{"compound": "H/Si0.5Ge0.5(100)-(2×1) at a coverage of one H on each dimer atom", "system": "etch step H2O2(g) → H2O (near the surface, with no covalent bond to it) + O (on a further Ge and its neighbour Si), with the surface's Ge-Si parted (the first reaction of H2O2 near the Si-Si back bond of (*GeH)(*Si)2SiH), near the site: one Si that starts bonded to Si at 2.35, Ge at 2.38, Ge at 2.40 and Ge at 2.41 Å, 1.22 nm² cell", "method": "HSE06-D3(BJ)//r²SCAN+rVV10", "remark": "r2SCAN+rVV10 missed its lab check on barriers; a structure isn't fully relaxed; another bond may react more easily; one random arrangement of the alloy", "activation barrier (from the adsorbed state) [eV]": 1.04, "transition-state energy (relative to the separated reactants) [eV]": 0.76, "reverse barrier [eV]": 2.57, "overall barrier (largest rise from any state to a later one) [eV]": 1.04}
{"compound": "the reaction Pt(MeCp)(CH3)2* → Pt(CH3)2* + (MeCp)* on Si-terminated PtSi(011) (axes b < a < c)", "method": "r²SCAN+rVV10//rev-vdW-DF2", "remark": "the same calculation in rev-vdW-DF2 missed its lab check", "activation barrier from the adsorbed reactant [eV]": 0.35}
{"compound": "amorphous In-Ga-Zn oxide (In:Ga:Zn = 1:3:6)", "system": "Zn atom (bonded to 4 O; 3.65 Å from the defect) at an O vacancy holding one H (charge +1; as H on metal; the missing O was bonded to 4 Zn; nearest metals Zn at 1.8 Å, Zn at 2.1 Å, Zn at 2.7 Å, Zn at 2.8 Å and Ga at 3.5 Å)", "method": "r2SCAN", "remark": "not checked against measurements; a learned potential made the glass; without the cell's charged background, about 0.2 eV higher per unit of positive charge; with the core hole its sign may differ", "initial-state Zn 1s binding-energy shift (relative to its element's mean in the defect-free film) [eV]": -0.30, "initial-state Zn 1s binding-energy shift (relative to the same atom without the defect) [eV]": -0.01}
{"compound": "bare (111)-oriented copper surface", "system": "Hf atom (bonded to 4 O, and to 2 Cu of the surface) of intact adsorbed Hf(OtBu)4, coverage 0.67 per nm²", "method": "PBEsol ΔSCF on r²SCAN+rVV10 geometries", "remark": "not checked against measurements; less sure for a transition metal in a compound", "core-level Hf 4f7/2 binding-energy shift (relative to Hf bonded to 4 O in gaseous Hf(OtBu)4, after adding the adsorbate-free surface's work function) [eV]": -0.16}